DFT results

Calculations on MgTe (Fm-3m) (+0.5% uniaxial strain along [001]) with r2SCAN yield an energy at which optical absorption first reaches 10 per micrometre of 2.991 eV, a reflectance at 589 nm of 26.15 %, a refractive index n (λ = 589 nm) of 3.093, a k (589 nm) of 0.000, a refractive index n (λ = 193 nm) of 1.693 and a k (193 nm) of 2.774.

Calculations on FeSbO₄ (I4₁md) with r2SCAN (remark: doubtful: a missing or small moment may come from starting with too little spin, or none) yield an energy at which optical absorption first reaches 10 per micrometre of 1.088 eV, a reflectance at 589 nm of 11.31 %, a refractive index n (λ = 589 nm) of 1.790, a k (589 nm) of 0.538, a refractive index n (λ = 193 nm) of 1.653 and a k (193 nm) of 0.949.

With r2SCAN, we obtain for NaF5 (I41/amd) (at 5 GPa) an energy at which optical absorption first reaches 10 per micrometre of 1.260 eV, a reflectance at 589 nm of 69.60 %, a refractive index n (λ = 589 nm) of 1.069, a k (589 nm) of 3.128, a refractive index n (λ = 193 nm) of 0.700 and a k (193 nm) of 0.097.

With r2SCAN, we obtain for chalcopyrite CdGeP₂ ((110) biaxial strain, ε = +2.4%) an energy at which optical absorption first reaches 10 per micrometre of 1.941 eV, a reflectance at 589 nm of 42.17 %, a refractive index n (λ = 589 nm) of 4.439, a k (589 nm) of 1.057, a refractive index n (λ = 193 nm) of 1.481 and a k (193 nm) of 2.419. As measured, unstrained CdGeP2 (chalcopyrite, I-42d) has a refractive index of 3.15 (at 10600 nm).

With HSE06, we obtain for Ca₂NbBiO₆ (R3) an energy at which optical absorption first reaches 10 per micrometre of 4.115 eV, a reflectance at 589 nm of 14.04 %, a refractive index n (λ = 589 nm) of 2.198, a k (589 nm) of 0.000, a refractive index n (λ = 193 nm) of 2.503 and a k (193 nm) of 1.325.

Calculations on SrPbHf₂O₆ (Pmma) (Pmma ordering, 67% unlike pairs) with HSE06 (remark: doubtful) yield an energy at which optical absorption first reaches 10 per micrometre of 5.094 eV.

With GW (G₀W₀@PBEsol), we obtain for Ag₂HgSiS₄ (Pmn2₁) ((001) biaxial strain, ε = -4.5%) an energy at which optical absorption first reaches 10 per micrometre of 2.694 eV, a reflectance at 589 nm of 23.93 %, a refractive index n (λ = 589 nm) of 2.908, a k (589 nm) of 0.133, a refractive index n (λ = 193 nm) of 2.337 and a k (193 nm) of 1.645.

With PBEsol, we obtain for CaTiBr₆ (R3̄) an energy at which optical absorption first reaches 10 per micrometre of 1.602 eV, a reflectance at 589 nm of 27.92 %, a refractive index n (λ = 589 nm) of 2.133, a k (589 nm) of 1.421, a refractive index n (λ = 193 nm) of 1.861 and a k (193 nm) of 0.906.

With PBEsol, we obtain for CuGa₂PSe₂ (I4̄m2) an energy at which optical absorption first reaches 10 per micrometre of 1.554 eV, a reflectance at 589 nm of 31.82 %, a refractive index n (λ = 589 nm) of 3.401, a k (589 nm) of 0.765, a refractive index n (λ = 193 nm) of 1.903 and a k (193 nm) of 2.599.

Calculations on NaScW₂O₈ (P3̄m1) (at the lattice parameters of NaAlW₂O₈) with r2SCAN+rVV10 yield an energy at which optical absorption first reaches 10 per micrometre of 4.916 eV, a reflectance at 589 nm of 11.21 %, a refractive index n (λ = 589 nm) of 2.007, a k (589 nm) of 0.000, a refractive index n (λ = 193 nm) of 2.066 and a k (193 nm) of 1.218.

Calculations on Sr₂SH₂ (P3̄m1) ([11̄00], [0001] shear strain component = +4.5%) with r2SCAN yield an energy at which optical absorption first reaches 10 per micrometre of 3.612 eV, a reflectance at 589 nm of 12.48 %, a refractive index n (λ = 589 nm) of 2.092, a k (589 nm) of 0.000, a refractive index n (λ = 193 nm) of 2.168 and a k (193 nm) of 1.170.

With HSE06, we obtain for BaNiTe₂O₈ (R3̄) an energy at which optical absorption first reaches 10 per micrometre of 4.107 eV, a reflectance at 589 nm of 10.86 %, a refractive index n (λ = 589 nm) of 1.983, a k (589 nm) of 0.000, a refractive index n (λ = 193 nm) of 1.997 and a k (193 nm) of 0.660.

With evGW0@PBEsol, we obtain for PdTeO₃ (P2₁/m) ((001) biaxial strain, ε = +2%) an energy at which optical absorption first reaches 10 per micrometre of 3.003 eV, a reflectance at 589 nm of 17.98 %, a refractive index n (λ = 589 nm) of 2.472, a k (589 nm) of 0.001, a refractive index n (λ = 193 nm) of 2.207 and a k (193 nm) of 1.225.

Calculations on AlSeCl (Pmmn) with r2SCAN+D3(BJ) yield an energy at which optical absorption first reaches 10 per micrometre of 3.870 eV, a reflectance at 589 nm of 17.42 %, a refractive index n (λ = 589 nm) of 2.433, a k (589 nm) of 0.002, a refractive index n (λ = 193 nm) of 2.698 and a k (193 nm) of 1.067.

With B3PW91, we obtain for La₂Hf₂O₅Se₂ (I4/mmm) an energy at which optical absorption first reaches 10 per micrometre of 4.716 eV, a reflectance at 589 nm of 15.17 %, a refractive index n (λ = 589 nm) of 2.276, a k (589 nm) of 0.000, a refractive index n (λ = 193 nm) of 2.737 and a k (193 nm) of 0.916.

With GW (G₀W₀@r2SCAN), we obtain for Sr₃Ga₃Si₂SbO₁₄ (P321) an energy at which optical absorption first reaches 10 per micrometre of 6.918 eV, a reflectance at 589 nm of 6.484 %, a refractive index n (λ = 589 nm) of 1.683, a k (589 nm) of 0.000, a refractive index n (λ = 193 nm) of 1.958 and a k (193 nm) of 0.025.

Calculations on Ag₂HgGeS₄ (Pmn2₁) (at the lattice parameters of Ag₂HgGeSe₄) with mBEEF yield an energy at which optical absorption first reaches 10 per micrometre of 2.021 eV, a reflectance at 589 nm of 25.12 %, a refractive index n (λ = 589 nm) of 2.904, a k (589 nm) of 0.523, a refractive index n (λ = 193 nm) of 2.313 and a k (193 nm) of 1.353.

With PBEsol, we obtain for Bi₂S₃ (P2₁/m) (at the lattice parameters of Bi₂Se₃) an energy at which optical absorption first reaches 10 per micrometre of 1.899 eV, a reflectance at 589 nm of 44.31 %, a refractive index n (λ = 589 nm) of 4.845, a k (589 nm) of 0.797, a refractive index n (λ = 193 nm) of 0.871 and a k (193 nm) of 1.455.

With PBEsol, we obtain for Sr2HfTiO6 (P4/mmm) (at 7.5 GPa) an energy at which optical absorption first reaches 10 per micrometre of 3.267 eV, a reflectance at 589 nm of 18.13 %, a refractive index n (λ = 589 nm) of 2.483, a k (589 nm) of 0.003, a refractive index n (λ = 193 nm) of 2.553 and a k (193 nm) of 0.888.

Calculations on Al₂SeSCl₂ (Pm) (uniaxial [010] strain of +2.4%, laterally clamped) with rev-vdW-DF2 yield an energy at which optical absorption first reaches 10 per micrometre of 4.126 eV, a reflectance at 589 nm of 14.39 %, a refractive index n (λ = 589 nm) of 2.222, a k (589 nm) of 0.000, a refractive index n (λ = 193 nm) of 1.855 and a k (193 nm) of 1.440.

With r2SCAN, we obtain for TlCuSe (P63/mmc) an energy at which optical absorption first reaches 10 per micrometre of 1.773 eV, a reflectance at 589 nm of 39.91 %, a refractive index n (λ = 589 nm) of 4.247, a k (589 nm) of 0.860, a refractive index n (λ = 193 nm) of 1.446 and a k (193 nm) of 1.905.

With TASK, we obtain for LaBi₂O₄Cl (P4/mmm) an energy at which optical absorption first reaches 10 per micrometre of 4.588 eV, a reflectance at 589 nm of 13.48 %, a refractive index n (λ = 589 nm) of 2.161, a k (589 nm) of 0.000, a refractive index n (λ = 193 nm) of 2.652 and a k (193 nm) of 0.940.

With HSE06, we obtain for beta-BeO ((100) biaxial strain, ε = +2%) an energy at which optical absorption first reaches 10 per micrometre of 9.599 eV, a reflectance at 589 nm of 5.723 %, a refractive index n (λ = 589 nm) of 1.629, a k (589 nm) of 0.000, a refractive index n (λ = 193 nm) of 1.727 and a k (193 nm) of 0.000. In experiments on unstrained BeO (hexagonal, P63mc), the refractive index is 1.719 (293 K).

Calculations on SrBi2HfO6 (R3) with PBEsol yield an energy at which optical absorption first reaches 10 per micrometre of 3.178 eV, a reflectance at 589 nm of 20.30 %, a refractive index n (λ = 589 nm) of 2.640, a k (589 nm) of 0.000, a refractive index n (λ = 193 nm) of 1.861 and a k (193 nm) of 1.703.

Calculations on Al₄NPAs₂ (P4̄m2) with TASK yield an energy at which optical absorption first reaches 10 per micrometre of 3.710 eV, a reflectance at 589 nm of 21.96 %, a refractive index n (λ = 589 nm) of 2.764, a k (589 nm) of 0.015, a refractive index n (λ = 193 nm) of 2.886 and a k (193 nm) of 2.796.

With HSE06, we obtain for KNiO₆I (P312) (uniaxial [0001] strain of +2.4%, laterally clamped) an energy at which optical absorption first reaches 10 per micrometre of 3.287 eV, a reflectance at 589 nm of 12.90 %, a refractive index n (λ = 589 nm) of 2.121, a k (589 nm) of 0.000, a refractive index n (λ = 193 nm) of 1.492 and a k (193 nm) of 1.101.

With HSE06, we obtain for Li₃BiSe₄ (I4̄2m) an energy at which optical absorption first reaches 10 per micrometre of 1.712 eV, a reflectance at 589 nm of 30.41 %, a refractive index n (λ = 589 nm) of 2.660, a k (589 nm) of 1.376, a refractive index n (λ = 193 nm) of 1.726 and a k (193 nm) of 1.081.

Calculations on Ge₂Bi₂S₅ (P3̄m1) ((0001) biaxial strain, ε = +2.4%) with rev-vdW-DF2 yield an energy at which optical absorption first reaches 10 per micrometre of 1.414 eV, a reflectance at 589 nm of 54.76 %, a refractive index n (λ = 589 nm) of 5.903, a k (589 nm) of 2.132, a refractive index n (λ = 193 nm) of 0.819 and a k (193 nm) of 1.446.

With HSE06, we obtain for Be₄ZnTe₅ (I4̄m2) an energy at which optical absorption first reaches 10 per micrometre of 4.001 eV, a reflectance at 589 nm of 21.98 %, a refractive index n (λ = 589 nm) of 2.765, a k (589 nm) of 0.000, a refractive index n (λ = 193 nm) of 2.164 and a k (193 nm) of 3.189.

With TASK, we obtain for SrTaNO₂ (Pmc2₁) an energy at which optical absorption first reaches 10 per micrometre of 3.625 eV, a reflectance at 589 nm of 17.83 %, a refractive index n (λ = 589 nm) of 2.461, a k (589 nm) of 0.008, a refractive index n (λ = 193 nm) of 2.270 and a k (193 nm) of 1.048.

Calculations on BaLa2PdO5 (P4/mbm) with HSE06 yield an energy at which optical absorption first reaches 10 per micrometre of 4.564 eV, a reflectance at 589 nm of 13.51 %, a refractive index n (λ = 589 nm) of 2.163, a k (589 nm) of 0.000, a refractive index n (λ = 193 nm) of 2.364 and a k (193 nm) of 1.106.

With HSE06, we obtain for Zr₄Au₄AlGa₃ (P4̄3m) (uniaxially strained by +1% along [001]) an energy at which optical absorption first reaches 10 per micrometre of 1.291 eV, a reflectance at 589 nm of 46.39 %, a refractive index n (λ = 589 nm) of 4.907, a k (589 nm) of 1.312, a refractive index n (λ = 193 nm) of 1.520 and a k (193 nm) of 2.032.